Calculated properties

a-InGaZnO4 model prepared by cooling at 3 K/ps, metal with the most spin at an O vacancy (charge +1) by HSE06 on r2SCAN geometries (remark: not checked against measurements; a learned potential made the glass; this method's Ga and In couplings were 30 to 70% too small in two measured radicals; the isotropic part lacks core polarization; such forms are almost never the stable ones; some sites may ionize in a larger cell) → isotropic ⁶⁹Ga hyperfine coupling (mean over 19 sites where that is Ga) 1819 MHz, isotropic ⁶⁹Ga hyperfine coupling (lowest of 19 sites where that is Ga) 554 MHz, isotropic ⁶⁹Ga hyperfine coupling (highest of 19 sites where that is Ga) 3172 MHz, scatter (1σ) of the isotropic ⁶⁹Ga hyperfine coupling (over 19 sites where that is Ga) 699 MHz
am-Ga2O3, Ga atom (neighbours O at 1.85, 1.92, 1.93, 1.95 and 1.97 Å; nearest metal Ga at 2.84 Å; 5.08 Å from the defect) at an O vacancy (charge +1; the missing O was bonded to 4 Ga; nearest metals Ga at 1.8 Å, Ga at 2.2 Å, Ga at 2.2 Å, Ga at 2.3 Å and Ga at 3.4 Å) by LAK on r2SCAN geometries (remark: not checked against measurements; a learned potential made the glass; the isotropic part lacks core polarization; this form is never the stable one in HSE06) → A_iso(⁶⁹Ga) 59.6 MHz, principal ⁶⁹Ga hyperfine coupling constant of smallest magnitude 56.9 MHz, ⁶⁹Ga hyperfine principal value (intermediate in magnitude) 57.1 MHz, largest-magnitude principal value of the ⁶⁹Ga hyperfine tensor 64.9 MHz
amorphous indium gallium oxide with an atomic In:Ga ratio of 1:1, Ga atom (neighbours O at 1.83, 1.84 and 1.88 Å; H at 1.58 Å; nearest metal Ga at 2.97 Å; 1.58 Å from the defect) at an O vacancy holding one H (charge 0; as H on metal; the missing O was bonded to 2 In and 1 Ga; nearest metals Ga at 1.8 Å, In at 2.3 Å, In at 2.6 Å, In at 3.7 Å and In at 3.7 Å) by HSE06 on r2SCAN geometries (remark: not checked against measurements; a learned potential made the glass; it may ionize in a larger cell; this method's Ga and In couplings were 30 to 70% too small in two measured radicals; the isotropic part lacks core polarization; this form is never the stable one in HSE06) → A_iso(⁶⁹Ga) 174 MHz, principal ⁶⁹Ga hyperfine coupling constant of smallest magnitude 167 MHz, ⁶⁹Ga hyperfine principal value (intermediate in magnitude) 167 MHz, largest-magnitude principal value of the ⁶⁹Ga hyperfine tensor 188 MHz
amorphous Ga-Zn oxide (Ga:Zn = 5:1), Ga atom (neighbours O at 1.81, 1.82 and 1.87 Å; nearest metal Ga at 2.80 Å; 1.83 Å from the defect) with the most spin in its sphere at an O vacancy holding one H (charge 0; as H on metal; the missing O was bonded to 2 Ga and 1 Zn; nearest metals Ga at 1.7 Å, Ga at 1.8 Å, Zn at 2.4 Å, Ga at 2.9 Å and Ga at 3.1 Å) by LAK on r2SCAN geometries (remark: not checked against measurements; a learned potential made the glass; the isotropic part lacks core polarization; this form is never the stable one in HSE06) → A_iso(⁶⁹Ga) 1144 MHz, principal ⁶⁹Ga hyperfine coupling constant of smallest magnitude 1069 MHz, ⁶⁹Ga hyperfine principal value (intermediate in magnitude) 1070 MHz, largest-magnitude principal value of the ⁶⁹Ga hyperfine tensor 1292 MHz
amorphous In-Ga-Zn oxide (In:Ga:Zn = 1:4:1), Ga atom (neighbours O at 1.93, 1.96, 1.98 and 2.04 Å; nearest metal Ga at 2.81 Å; 1.82 Å from the defect) with the most spin in its sphere at an O vacancy (charge +1; the missing O was bonded to 1 In, 2 Ga and 1 Zn; nearest metals Ga at 1.8 Å, In at 2.3 Å, Zn at 2.7 Å, Ga at 2.8 Å and Zn at 3.2 Å) by r2SCAN meta-GGA (remark: not checked against measurements; a learned potential made the glass; this method's Ga and In couplings were 30 to 70% too small in two measured radicals; the isotropic part lacks core polarization; this form is never the stable one in HSE06) → A_iso(⁶⁹Ga) 1806 MHz, principal ⁶⁹Ga hyperfine coupling constant of smallest magnitude 1746 MHz, ⁶⁹Ga hyperfine principal value (intermediate in magnitude) 1749 MHz, largest-magnitude principal value of the ⁶⁹Ga hyperfine tensor 1922 MHz
amorphous indium gallium oxide with an atomic In:Ga ratio of 1:5, Ga atom (neighbours O at 1.85, 1.88 and 1.91 Å; H at 1.57 Å; nearest metal In at 3.18 Å; 1.56 Å from the defect) at an O vacancy holding one H (charge 0; as H on metal; the missing O was bonded to 1 In and 2 Ga; nearest metals Ga at 1.9 Å, In at 2.1 Å, Ga at 2.1 Å, Ga at 3.1 Å and Ga at 3.6 Å) by LAK on r2SCAN geometries (remark: not checked against measurements; a learned potential made the glass; the isotropic part lacks core polarization; this form is never the stable one in HSE06) → A_iso(⁶⁹Ga) 245 MHz, principal ⁶⁹Ga hyperfine coupling constant of smallest magnitude 231 MHz, ⁶⁹Ga hyperfine principal value (intermediate in magnitude) 231 MHz, largest-magnitude principal value of the ⁶⁹Ga hyperfine tensor 274 MHz
non-crystalline In–Ga–Zn oxide with [In]:[Ga]:[Zn] = 2:3:1, Ga atom (neighbours O at 1.83, 1.85 and 1.93 Å; nearest metal Ga at 2.89 Å; 1.81 Å from the defect) with the most spin in its sphere at an O vacancy holding one H (charge 0; as H on metal; the missing O was bonded to 1 In and 2 Ga; nearest metals Ga at 1.8 Å, Ga at 1.9 Å, In at 2.2 Å, Ga at 3.5 Å and Ga at 3.8 Å) by HSE06 on r2SCAN geometries (remark: not checked against measurements; a learned potential made the glass; this method's Ga and In couplings were 30 to 70% too small in two measured radicals; the isotropic part lacks core polarization; this form is never the stable one in HSE06) → A_iso(⁶⁹Ga) 1474 MHz, principal ⁶⁹Ga hyperfine coupling constant of smallest magnitude 1412 MHz, ⁶⁹Ga hyperfine principal value (intermediate in magnitude) 1414 MHz, largest-magnitude principal value of the ⁶⁹Ga hyperfine tensor 1598 MHz
amorphous indium gallium oxide with an atomic In:Ga ratio of 3:1, Ga atom (neighbours O at 1.81, 1.83 and 1.89 Å; nearest metal In at 2.97 Å; 1.86 Å from the defect) with the most spin in its sphere at an O vacancy (charge +1; the missing O was bonded to 3 In and 1 Ga; nearest metals Ga at 1.9 Å, In at 2.1 Å, In at 2.4 Å, In at 2.5 Å and In at 3.7 Å) by HSE06 on r2SCAN geometries (remark: not checked against measurements; a learned potential made the glass; this method's Ga and In couplings were 30 to 70% too small in two measured radicals; the isotropic part lacks core polarization; this form is never the stable one in HSE06) → A_iso(⁶⁹Ga) 977 MHz, principal ⁶⁹Ga hyperfine coupling constant of smallest magnitude 924 MHz, ⁶⁹Ga hyperfine principal value (intermediate in magnitude) 927 MHz, largest-magnitude principal value of the ⁶⁹Ga hyperfine tensor 1081 MHz
amorphous gallium zinc oxide with an atomic Ga:Zn ratio of 1:1, Ga atom (neighbours O at 1.83 and 1.89 Å; H at 1.56 Å; nearest metal Zn at 2.54 Å; 1.56 Å from the defect) with the most spin in its sphere at an O vacancy holding one H (charge 0; as H on metal; the missing O was bonded to 1 Ga and 2 Zn; nearest metals Ga at 1.6 Å, Zn at 1.7 Å, Zn at 2.3 Å, Ga at 3.2 Å and Ga at 3.4 Å) by LAK on r2SCAN geometries (remark: not checked against measurements; a learned potential made the glass; the isotropic part lacks core polarization; this form is never the stable one in HSE06) → A_iso(⁶⁹Ga) 687 MHz, principal ⁶⁹Ga hyperfine coupling constant of smallest magnitude 604 MHz, ⁶⁹Ga hyperfine principal value (intermediate in magnitude) 609 MHz, largest-magnitude principal value of the ⁶⁹Ga hyperfine tensor 847 MHz
amorphous In-Ga oxide (In:Ga = 1:2), Ga atom (neighbours O at 1.86, 1.95, 2.04 and 2.20 Å; nearest metal In at 2.90 Å; 1.87 Å from the defect) with the most spin in its sphere at an O vacancy holding one H (charge 0; as H on metal; the missing O was bonded to 2 In and 1 Ga; nearest metals In at 1.8 Å, Ga at 1.9 Å, In at 2.4 Å, Ga at 3.2 Å and Ga at 3.3 Å) by r2SCAN meta-GGA (remark: not checked against measurements; a learned potential made the glass; it may ionize in a larger cell; this method's Ga and In couplings were 30 to 70% too small in two measured radicals; the isotropic part lacks core polarization; this form is never the stable one in HSE06) → A_iso(⁶⁹Ga) 2587 MHz, principal ⁶⁹Ga hyperfine coupling constant of smallest magnitude 2534 MHz, ⁶⁹Ga hyperfine principal value (intermediate in magnitude) 2535 MHz, largest-magnitude principal value of the ⁶⁹Ga hyperfine tensor 2692 MHz
non-crystalline In–Ga–Zn oxide with [In]:[Ga]:[Zn] = 1:3:2, Ga atom (neighbours O at 1.87, 1.89 and 1.89 Å; nearest metal Ga at 2.72 Å; 1.98 Å from the defect) with the most spin in its sphere at an O vacancy holding one H (charge 0; as H on metal; the missing O was bonded to 3 Ga; nearest metals Ga at 1.7 Å, Ga at 2.0 Å, Ga at 2.1 Å, Ga at 3.4 Å and Ga at 3.6 Å) by r2SCAN meta-GGA (remark: not checked against measurements; a learned potential made the glass; this method's Ga and In couplings were 30 to 70% too small in two measured radicals; the isotropic part lacks core polarization; this form is never the stable one in HSE06) → A_iso(⁶⁹Ga) 1749 MHz, principal ⁶⁹Ga hyperfine coupling constant of smallest magnitude 1684 MHz, ⁶⁹Ga hyperfine principal value (intermediate in magnitude) 1689 MHz, largest-magnitude principal value of the ⁶⁹Ga hyperfine tensor 1874 MHz
amorphous In-Ga-Zn oxide (In:Ga:Zn = 3:2:1), Ga atom (neighbours O at 1.83, 1.83 and 1.83 Å; nearest metal In at 3.06 Å; 2.01 Å from the defect) at an O vacancy (charge +1; the missing O was bonded to 1 In, 2 Ga and 1 Zn; nearest metals In at 2.0 Å, Ga at 2.0 Å, Zn at 2.5 Å, Ga at 2.5 Å and Ga at 3.5 Å) by LAK on r2SCAN geometries (remark: not checked against measurements; a learned potential made the glass; the isotropic part lacks core polarization; this form is never the stable one in HSE06) → A_iso(⁶⁹Ga) 637 MHz, principal ⁶⁹Ga hyperfine coupling constant of smallest magnitude 582 MHz, ⁶⁹Ga hyperfine principal value (intermediate in magnitude) 585 MHz, largest-magnitude principal value of the ⁶⁹Ga hyperfine tensor 743 MHz